Relaxed structures from a DFT study of the gas-phase silylation Rh(Me-amd)(CO)2 + SiH4 → Rh(SiH3)(CO)2 + HMe-amd; HMe-amd: N,N'-dimethylacetamidine, Me-amd: N,N'-dimethylacetamidinate

They can include metastable forms and fragments. Learned potentials proposed many of the starting structures.

The products' complex (6 C, 13 H, 2 N, 2 O, 1 Rh and 1 Si atoms, singlet), relaxed in ωB97X-D3(BJ):
25
pbc="F F F"
Rh -0.703 -0.724 -1.775
C 2.678 0.064 1.051
H 3.481 -0.401 0.463
H 3.054 1.03 1.418
H 2.464 -0.588 1.916
N 1.526 0.241 0.187
C 0.365 0.827 0.573
C 0.407 1.68 1.811
H 1.218 2.42 1.741
H 0.608 1.045 2.689
H -0.537 2.208 1.977
N -0.692 0.625 -0.142
C -1.966 1.262 0.176
H -2.361 0.923 1.147
H -1.89 2.362 0.179
H -2.695 0.976 -0.593
C -0.309 0.64 -3.117
O -0.035 1.396 -3.925
C -0.746 -2.178 -2.904
O -0.763 -3.088 -3.6
Si -1.056 -2.317 -0.045
H 1.401 -0.429 -0.567
H 0.028 -2.22 0.991
H -1.163 -3.776 -0.349
H -2.315 -1.979 0.698
